{"formula": "Bi2Sb2Se3Te3", "sg": "R3m", "case": "R3m order with 0% unlike pairs", "xc": "r2SCAN+D3(BJ)", "E_f [eV per atom]": -0.27}
{"formula": "CaZnSn", "sg": "P63/mmc", "xc": "r2SCAN meta-GGA", "E_f [eV per atom]": -0.57}
{"formula": "ordered Mg0.4Zn0.6Te", "sg": "Imm2, No. 44", "xc": "SevenNet-0+D3(BJ) (machine-learned potential)", "E_f [eV per atom]": -0.56}
{"formula": "Ir4Cu3Al", "sg": "I4/mmm, No. 139", "xc": "GGA-PBEsol", "E_f [eV per atom]": -0.02}
{"formula": "Sc2Si3", "sg": "Immm, No. 71", "xc": "r2SCAN meta-GGA", "E_f [eV per atom]": -0.67}
{"formula": "tin ditelluride (SnTe2)", "sg": "P63mc, No. 186", "xc": "RPA@r2SCAN", "E_f [eV per atom]": -0.13}
{"formula": "NaCaTlSn", "sg": "F-43m, No. 216", "xc": "rev-vdW-DF2", "E_f [eV per atom]": -0.41}
{"formula": "Ti2IrAl5", "sg": "C2/m, No. 12", "xc": "optB88-vdW", "remark": "doubtful: it includes the strain energy of another functional's geometry", "E_f [eV per atom]": -0.42}
{"formula": "D022-TiNi3", "xc": "PET-OMat-S (machine-learned potential)", "E_f [eV per atom]": -0.43, "experimental value": "TiNi3 (P63/mmc): formation enthalpy = -138.8 kJ/mol (298 K)"}
{"formula": "TiPt7", "sg": "P-6m2, No. 187", "xc": "GGA-PBEsol", "E_f [eV per atom]": -0.40}
{"formula": "LaCuAg3Si2", "sg": "Amm2, No. 38", "xc": "OFR2", "remark": "doubtful: it includes the strain energy of another functional's geometry", "E_f [eV per atom]": -0.31}
{"formula": "TiBi", "sg": "P63/mmc, No. 194", "case": "initial structure: P63/mmc", "xc": "DFT-LDA", "remark": "doubtful: it includes the strain energy of another functional's geometry", "E_f [eV per atom]": -0.14}
{"formula": "CuAlF6", "sg": "P-3, No. 147", "xc": "optPBE-vdW", "remark": "doubtful: it includes the strain energy of another functional's geometry", "E_f [eV per atom]": -2.59}
{"formula": "YV2O6", "sg": "C2/m, No. 12", "xc": "GGA-PBEsol", "E_f [eV per atom]": -2.74}
{"formula": "ZnTiN2", "sg": "I41/amd", "xc": "PET-MAD-S 1.6 (machine-learned potential)", "E_f [eV per atom]": -0.98}
{"formula": "Ti2Si3", "sg": "P-4c2, No. 116", "xc": "r2SCAN meta-GGA", "E_f [eV per atom]": -0.19}